formula & symmetry & functional & remark & polycrystalline transverse sound velocity [km s⁻¹] & θ_D^el [K] \\
\hline
HfZrC2 & P4/mmm & PET-OMAD-S (machine-learned potential) & - & 3.885 & 552.2 \\
MoW5Co2 & P-4m2 & SevenNet-0 (machine-learned potential) & - & 2.292 & 313.5 \\
Pd2Cl5F3 & Cm & PET-MAD-S 1.6 (machine-learned potential) & - & 2.023 & 250.8 \\
CaAg2SiSeS3 & P1 & MACE-MPA-0 (machine-learned potential) & doubtful: it relaxed to a cell whose proportions differ from the given one's by over 8% & 1.499 & 179.3 \\
tetragonal BiGa2Sb & P-4m2 & r2SCAN meta-GGA & - & 2.117 & 224.2 \\
monoclinic CdTlNaTe2 & C2/m & DFT (PBEsol) & - & 1.270 & 132.9 \\
tetragonal ordered AlP0.2As0.8 & I-4m2 & DFT (PBEsol) & - & 3.432 & 403.8 \\
Cs5K3S2Se2 & Cm & DFT (PBEsol) & - & 1.327 & 128.0 \\
orthorhombic NiFeMn2 & Pmm2 & SG4 & - & 4.036 & 618.0 \\
monoclinic Cd3ZnMg2Se4Te2 & Cm & PET-OMAD-S (machine-learned potential) & - & 1.706 & 186.9 \\
orthorhombic Sn4RuIr3La2Ca2 & Fmm2 & PET-MAD-S 1.6 (machine-learned potential) & - & 1.932 & 221.7 \\
orthorhombic ordered In0.5Al0.5N & Pmm2 & DFT (PBEsol) & - & 3.729 & 530.5 \\
rhombohedral Mo4Mn & R-3m & DFT (PBEsol) & not the ground state & 3.319 & 452.0 \\
InAlPSb & Pm & DFT (PBEsol) & - & 2.560 & 283.5 \\
monoclinic ordered Mg0.5Zn0.5SiSbP & C2 & PET-OMAD-S (machine-learned potential) & - & 2.678 & 310.3 \\
triclinic PbSrCl2I2 & P-1 & r²SCAN+rVV10 & - & 1.299 & 132.1 \\